DFT results

Crystal	Symmetry	System	Functional	γ_surf [J m-2]
tantalum manganese boride (Ta2MnB4)	Immm	(114) surface plane	DFT (r2SCAN)	2.92
sodium aluminum telluride (NaAlTe2)	C2/m	(001) surface plane	DFT (r2SCAN)	0.10
beryllium nickel aluminum oxide (Be4Ni3Al5O16)	C2/m	(20-1) surface plane	DFT (r2SCAN)	1.74
(111) GeTcO4 surface	P21/c	-	DFT (r2SCAN)	1.42